Simulation summary

clean m-HfO₂(1̄11), surface Hf atom (bonded to 6 O, and to O and C of the adsorbate; 0.9 Å below the adsorbate-free surface's top heavy atom) beside intact adsorbed CO2, surface coverage 0.76 nm⁻² / r²SCAN ΔSCF on r²SCAN+rVV10 geometries (remark: its lab check passed, but had no case like this; its calibration, in a metal, may not carry over; less sure for a transition metal in a compound) / Hf 4f7/2 core-level binding energy (CLBE, from the surface's pre-adsorption vacuum level, aligned to one measured peak) 21.87 eV